At the r2SCAN+rVV10 level, Cd2Lu [P6/mmm, no. 191] shows a mean atomic volume of 22.6 Å³ per atom.
At the HSE06 level, B1 ZnO (remark: or more) shows a smallest HSE06 direct gap between the first and second conduction bands near the band edge of 3.00 eV and a minimum direct CB1–CB2 splitting near the CBM (HSE06, up to 5 eV) of 5.00 eV.